* orthorhombic NiGe in Pnma, +4.5% shear strain between [010] and [001]: DFT (LDA) mean distance to the closest neighbouring atom 2.303 Å, shortest bond length from Ni to its first coordination sphere 2.303 Å, longest Ni bond length in the first coordination shell 2.845 Å
* RhCo3 in Cmmm: MACE-MPA-0 (machine-learned potential) lowest zone-center optical phonon frequency (negative if imaginary) 77.07 1/cm
* Ag₃La₃Si₂Ge in P-6, (0001) in-plane biaxial strain of -1%: DFT (r2SCAN) strain perpendicular to the (0001) plane 0.795 %
* Cs6PAs in P-6m2: MS2 (remark: doubtful: it includes the strain energy of another functional's geometry) ΔHf -0.2 eV atom⁻¹